Calculated properties

Compound; Space group; Case; Theory; E_surf [J m⁻²]
ordered YSc1.5Ga0.5N3; C2/m, No. 12; (100)-oriented surface, 20.6-Å-thick slab; r2SCAN; 0.9